formula, space group, system, observed, functional, remark, result
InScYZn, P42/mmc, -, -, GGA-PBEsol, -, volume 22.0 Å³/atom
(10-10)-oriented CoCuSn2 surface, P-3m1, t_film = 6.9 Å, -, r2SCAN meta-GGA, -, density of states within about 0.2 eV of the Fermi level 0.592 states/eV per atom
S4Te2VZr2, Cm, "neutral vanadium-on-Zr antisite (4-fold site), supercell size: 27 atoms", -, PBEsol+DMFT, -, largest lasting moment of a d shell in the paramagnet 1.508 μB; largest instantaneous moment of a d shell 2.173 μB
(100)-oriented B2NP surface, P-4m2, t_film = 4.3 Å, -, BEEF-vdW, -, work function 5.91 eV
Ba2CoS6U, Fm-3m, -, -, PBEsol+SOC, -, "density of states within about 0.4 eV of the Fermi level 0.670 states/eV per atom; largest spin moment on one atom 0.604 μB; largest orbital moment on one atom, in size 0.658 μB"
Ni2AuCuSn4, P-3m1, "Bi substituting for Sn (next to 3 Cu and 3 Ni), 1 in 16", -, PET-MAD-S 1.6 (machine-learned potential), -, substitution energy 0.33 eV
CGe6Si5Sn2, P1, "Al_Sn defect (site 1 of 2), substitution level 1/6", -, HSE06 hybrid DFT, -, calculated widest gap near the Fermi level 0.808 eV; calculated gap between filled and empty levels 0.000 eV
Hf3Zn2, P4/mmm, "(110) surface, 9.1 Å film", -, vdW-DF2, -, density of states within about 0.2 eV of the Fermi level 0.993 states/eV per atom
F6MgMnRb2, P4/mmm, "Ag_Mg defect, substitution level 1/4", -, optB88-vdW, not the ground state; doubtful: it includes the strain energy of another functional's geometry, substitution energy 6.28 eV
Cd3ZnTe4, I-42m, "Ga substituting for Cd (site 1 of 2), 1 in 12", -, HSE06 hybrid DFT, -, calculated widest gap near the Fermi level 1.054 eV; calculated gap between filled and empty levels 0.000 eV
L12 LaSn3, Pm-3m, "neutral La vacancy, 32-atom cell, Sn-rich", -, r2SCAN meta-GGA, doubtful: it includes the strain energy of another functional's geometry, formation energy 0.23 eV
YMnVSi2, I-4m2, "neutral Si-on-Mn antisite, 25-atom cell", -, GGA-PBEsol, doubtful, density of states within about 0.4 eV of the Fermi level 0.658 states/eV per atom; spin polarisation near the Fermi level 5.80 %; net spin moment of the cell 3.966 μB; largest spin moment on one atom 1.630 μB
kyanite (Al2O5Si), -, "Cu_Si defect (site 2 of 2), substitution level 1/8", -, GGA-PBEsol, doubtful: the cell isn't fully relaxed, net spin moment of the cell 3 μB; largest spin moment on one atom 1.009 μB
CuNiSn6, R-3, -, -, r2SCAN meta-GGA, -, volume 23.0 Å³/atom
BaSrUCoO6, F-43m, -, -, PBEsol+SOC, doubtful, density of states within about 0.4 eV of the Fermi level 0.532 states/eV per atom
AuCZr3, Cmcm, "H_i^× defect, supercell size: 30 atoms", -, HSE06 hybrid DFT, -, density of states within about 0.4 eV of the Fermi level 0.446 states/eV per atom
Hf2Cu3Ga, Fmmm, "Ag substituting for Cu (site 1 of 2), 5.56% Ag", -, r2SCAN meta-GGA, "doubtful: the cells may differ in a second way, such as a distortion that only some of them made, so their differences needn't come from the stated change", lattice constant a 6.038 Å; lattice constant b 8.456 Å; lattice constant c 14.69 Å; mean distance from the doped site to its 3 nearest neighbours 2.515 Å; change in volume per atom 0.897 %
(100)-oriented GaRh2V surface, I4/mmm, t_film = 5.9 Å, -, HSE06 hybrid DFT, doubtful: it includes the strain energy of another functional's geometry, surface energy 2.14 J/m2
Sn2SrTe3, Immm, -, -, BEEF-vdW, -, hole mass (harmonic mean over directions) 0.150 m_e
Cd2S5Zn3, Cm, "v_Cd^× defect (site 1 of 2), supercell size: 30 atoms", -, r2SCAN meta-GGA, "doubtful: the moment doesn't fit the electron count, so bands are partly filled on this k-mesh", calculated widest gap near the Fermi level 2.032 eV; calculated gap between filled and empty levels 0.000 eV
YMoO3, Pnma, "(100) surface, 11.8 Å film", -, GGA-PBEsol, not the ground state, magnetic moment 0.00 μB/atom
(101)-oriented KP2Rh2 surface, I4/mmm, t_film = 3.7 Å, -, GGA-PBEsol, -, density of states within about 0.2 eV of the Fermi level 0.905 states/eV per atom
(100)-oriented beta-silver aluminate surface, -, t_film = 10.7 Å, -, DFT-LDA, doubtful: it includes the strain energy of another functional's geometry, surface energy 1.56 J/m2
Al5AsSb4, Imm2, "v_Sb^× defect (site 1 of 2), supercell size: 50 atoms", -, r2SCAN meta-GGA, -, net spin moment of the cell 1 μB; largest spin moment on one atom 0.164 μB
Pb2SSe, P4/nmm, -, -, r2SCAN+SOC, -, formation energy -0.56 eV/atom
AlCu4Ni2, R3m, -, -, EAM (force field), -, lowest optical phonon at the zone centre (negative if imaginary) 38.12 cm⁻¹
CGa2Nb3, P4132, -, -, HSE06 hybrid DFT, doubtful: it includes the strain energy of another functional's geometry, formation energy -0.58 eV/atom
Nb3S4, P-3m1, -, -, HSE06+D3(BJ), doubtful: it includes the strain energy of another functional's geometry, formation energy -1.38 eV/atom
MoS8TaW2, P1, "v_S^× defect (site 6 of 8), supercell size: 24 atoms", -, optPBE-vdW, "doubtful: the average over energy may be far from the value at the Fermi level itself, and can even change the other way", density of states within about 0.4 eV of the Fermi level 0.164 states/eV per atom
LaN2OTa, Fmmm, -, "LaN2OTa (perovskite): optical gap 2.0 eV (powder, 298 K, diffuse reflectance onset)", GGA-PBEsol, -, calculated band gap 0.59 eV
wurtz-kesterite CoLi2S4Sn, -, "Na_Li defect (site 2 of 2), substitution level 1/8", "undoped CoLi2S4Sn (monoclinic, Pc): band gap 2.42 eV", HSE06 hybrid DFT, -, calculated widest gap near the Fermi level 3.025 eV; calculated gap between filled and empty levels 3.025 eV; net spin moment of the cell 12 μB; largest spin moment on one atom 2.595 μB
Hf2S3Se5Zr2, P1, "v_Zr^× defect (next to 4 S and 2 Se), 24-atom supercell, referenced to the pure elements", -, SevenNet-l3i5+D3(BJ) (machine-learned potential), "doubtful: the cell, or its vacuum, may be too small for this result", formation energy 6.77 eV